{"formula": "trigonal K3NaP2O6F2", "sg": "P-3m1", "case": "neutral potassium vacancy (V_K) (6-fold site), 28-atom cell, chemical potentials of the pure elements", "xc": "DFT-r2SCAN", "formation energy [eV]": 5.58}
{"formula": "tetragonal SrLa4Te5", "sg": "I4/mmm", "case": "neutral tellurium vacancy (V_Te) (next to 2 La and 4 Sr), 30-atom cell, chemical potentials of the pure elements", "xc": "DFT-PBEsol", "formation energy [eV]": 3.93}
{"formula": "Ga4Al6P5Sb5", "sg": "P1", "case": "neutral Sb vacancy (site 3 of 5), 40-atom cell, from the pure elements", "xc": "DFT-HSE06", "remark": "doubtful: it includes the strain energy of another functional's geometry", "formation energy [eV]": 3.50}
{"formula": "Fe3CuSb12", "sg": "R-3", "case": "neutral Cu-on-Sb antisite (next to 1 Cu, 1 Fe and 2 Sb), 32-atom cell, from the pure elements", "xc": "DFT-PBEsol", "formation energy [eV]": 2.12}
{"formula": "triclinic CdHg5Te6", "sg": "P1", "case": "neutral hydrogen in an interstitial position (H_i), 24-atom cell, chemical potentials of the pure elements", "xc": "DFT-PBEsol", "formation energy [eV]": 1.15}
{"formula": "WRu3Ge4", "sg": "R3", "case": "neutral Ru vacancy, 32-atom cell, from the pure elements", "xc": "SevenNet-0 (machine-learned potential)", "formation energy [eV]": 0.76}
{"formula": "triclinic La6PtSe3S2", "sg": "P-1", "case": "neutral selenium vacancy (V_Se) (site 2 of 2), 36-atom cell, chemical potentials of the pure elements", "xc": "BEEF-vdW", "remark": "doubtful: it includes the strain energy of another functional's geometry", "formation energy [eV]": 4.64}
{"formula": "MgCdTe2", "sg": "C2/m", "case": "neutral Cd-on-Te antisite (next to 4 Cd and 2 Mg), 48-atom cell, from the pure elements", "xc": "r2SCAN+SOC", "remark": "doubtful: it includes the strain energy of another functional's geometry", "formation energy [eV]": 1.45}
{"formula": "tetragonal HfTiMnRh", "sg": "P4mm", "case": "neutral hafnium vacancy (V_Hf), 32-atom cell, chemical potentials of the pure elements", "xc": "MACE-MPA-0 (machine-learned potential)", "formation energy [eV]": 3.12}
{"formula": "Co4Ni3", "sg": "P63/m", "case": "neutral Ni-on-Co antisite (next to 7 Co and 5 Ni), 28-atom cell, Ni-rich", "xc": "SOGGA", "remark": "doubtful: it includes the strain energy of another functional's geometry", "formation energy [eV]": 0.03}
{"formula": "hexagonal ZrCuSn", "sg": "P6_3mc", "case": "neutral copper vacancy (V_Cu), 36-atom cell, chemical potentials of the pure elements", "xc": "DFT-PBEsol", "formation energy [eV]": 0.56}
{"formula": "monoclinic MgCd2SeTe2", "sg": "C2", "case": "neutral magnesium vacancy (V_Mg), 24-atom cell, chemical potentials of the pure elements", "xc": "DFT-r2SCAN", "remark": "doubtful", "formation energy [eV]": 3.58}